First-principles data

WSSe in P-6m2 was studied in SCAN, where its electron band mass equals 0.41 m₀.
rhombohedral ScGaO3 in R32 was studied in PET-OMAD-S (machine-learned potential), where its cell volume per atom equals 10.6 Å³ per atom.
monoclinic Ge2Si3O10 in C2 was studied in MACE-MPA-0 (machine-learned potential), where its Hill-averaged shear modulus GH equals 10.18 GPa and its modulus of elasticity (Hill average) equals 25.15 GPa.
Within PBEsol, rhombohedral BiAlO3 in R3m (-1.5% biaxial strain in the (0001) plane) is found to have a calculated E_gap of 2.56 eV.